First-principles data

At the r2SCAN+U level, FeVO(PO4) (C2/c) shows a crystallographic density Dx of 4.02 g/cc and a decomposition energy (negative if stable) of 4 meV per atom.
At the r2SCAN level, C4Na3Pt2Rb (No. 11) shows a crystallographic density Dx of 4.92 g/cc, a decomposition energy (negative if stable) of 30 meV per atom and a cohesive energy (E_coh) of 4.71 eV per atom.
According to r2SCAN+rVV10, Br4I8Sc2Sn3 (No. 12) has a crystallographic density Dx of 4.65 g/cc, a decomposition energy (negative if stable) of 41 meV per atom and a cohesive energy (E_coh) of 3.21 eV per atom.
According to r2SCAN+U, sodium barium orthovanadate (No. 2) has a crystallographic density Dx of 4.22 g/cc and a decomposition energy (negative if stable) of 19 meV per atom.
As measured, Na2CO3 (C2/m) has a density of 2.532 g/cm³ (at STP) and a cohesive energy of 2809.5 kJ/mol, or 4.8531 eV per atom (298 K). According to r2SCAN, monoclinic sodium carbonate has a crystallographic density Dx of 2.61 g/cc, a decomposition energy (negative if stable) of -250 meV per atom and a cohesive energy (E_coh) of 4.92 eV per atom.
According to r2SCAN, Pt2Si2Sr (No. 139) has a crystallographic density Dx of 9.55 g/cc, a decomposition energy (negative if stable) of 90 meV per atom, a cohesive energy (E_coh) of 5.41 eV per atom and an electronic DOS g(EF) of 0.47 per eV per atom.
At the r2SCAN level, Cs2N2SZn3 (No. 8) shows a crystallographic density Dx of 4.49 g/cc and a cohesive energy (E_coh) of 2.65 eV per atom.
According to r2SCAN, MnNiO4Ti (No. 74) has a crystallographic density Dx of 4.93 g/cc, a decomposition energy (negative if stable) of 15 meV per atom and a cohesive energy (E_coh) of 5.76 eV per atom.
At the r2SCAN+U level, F6InNaNi (No. 150) shows a crystallographic density Dx of 4.36 g/cc and a decomposition energy (negative if stable) of -3 meV per atom.
As measured, NH3BH3 (Pmn21) has a density of 0.7799 g/cm³ (orthorhombic (low-temperature), 200 K, from measured cell). At the r2SCAN+rVV10 level, ammonia borane (No. 31) shows a crystallographic density Dx of 0.84 g/cc, a decomposition energy (negative if stable) of 48 meV per atom and a cohesive energy (E_coh) of 3.45 eV per atom.
According to r2SCAN, Gd4CBi2 (I4/mmm) has a crystallographic density Dx of 9.14 g/cc, a decomposition energy (negative if stable) of -30 meV per atom, a cohesive energy (E_coh) of 4.84 eV per atom and an electronic DOS g(EF) of 0.35 per eV per atom.
In the lab, BaGeLi2S4 (I-42m) shows a density of 3.303 g/cm³ (tetragonal, X-ray density). According to r2SCAN, BaGeLi2S4 (No. 121) has a crystallographic density Dx of 3.23 g/cc, a decomposition energy (negative if stable) of -23 meV per atom and a cohesive energy (E_coh) of 4.07 eV per atom.
According to r2SCAN+rVV10, C2F6Hg (No. 166) has a crystallographic density Dx of 4.51 g/cc, a decomposition energy (negative if stable) of 253 meV per atom and a cohesive energy (E_coh) of 3.85 eV per atom.
As measured, LaFeO3 (perovskite, Pnma) has a density of 6.631 g/cm³ (from unit-cell volume). At the r2SCAN level, rhombohedral lanthanum ferrite shows a crystallographic density Dx of 6.67 g/cc, a decomposition energy (negative if stable) of 6 meV per atom and a cohesive energy (E_coh) of 6.21 eV per atom.
According to PBE, Nb7Rh (No. 200) has a crystallographic density Dx of 8.76 g/cc, a decomposition energy (negative if stable) of 55 meV per atom, a cohesive energy (E_coh) of 6.93 eV per atom and an electronic DOS g(EF) of 1.18 per eV per atom.
According to r2SCAN, B2BeRh5Sc2 (No. 127) has a crystallographic density Dx of 8.43 g/cc, a decomposition energy (negative if stable) of -58 meV per atom, a cohesive energy (E_coh) of 6.03 eV per atom and an electronic DOS g(EF) of 0.40 per eV per atom.
According to r2SCAN, Mo3NbO8 (No. 1) has a crystallographic density Dx of 6.29 g/cc, a decomposition energy (negative if stable) of 28 meV per atom, a cohesive energy (E_coh) of 6.10 eV per atom and an electronic DOS g(EF) of 0.22 per eV per atom.
According to r2SCAN, CrO6RuSr2 (No. 148) has a crystallographic density Dx of 6.02 g/cc, a decomposition energy (negative if stable) of -50 meV per atom and a cohesive energy (E_coh) of 5.47 eV per atom.
At the r2SCAN+U level, Lu3NiO6 (No. 36) shows a crystallographic density Dx of 9.08 g/cc and a decomposition energy (negative if stable) of 75 meV per atom.
According to r2SCAN, BeF5Li3 (No. 129) has a crystallographic density Dx of 2.52 g/cc and a cohesive energy (E_coh) of 4.70 eV per atom.
According to PBE, CaF8HfLi2 (No. 82) has a crystallographic density Dx of 4.49 g/cc, a decomposition energy (negative if stable) of 1 meV per atom and a cohesive energy (E_coh) of 5.30 eV per atom.
According to r2SCAN+rVV10, As2BaCdHg (No. 119) has a crystallographic density Dx of 7.67 g/cc, a decomposition energy (negative if stable) of 78 meV per atom, a cohesive energy (E_coh) of 2.71 eV per atom and an electronic DOS g(EF) of 0.03 per eV per atom.
At the r2SCAN level, P3Rb2 (No. 69) shows a crystallographic density Dx of 2.72 g/cc, a decomposition energy (negative if stable) of -50 meV per atom and a cohesive energy (E_coh) of 2.90 eV per atom.
According to r2SCAN, UPtSi (Cmcm) has a crystallographic density Dx of 12.77 g/cc, a decomposition energy (negative if stable) of -60 meV per atom, a cohesive energy (E_coh) of 6.19 eV per atom and an electronic DOS g(EF) of 0.80 per eV per atom.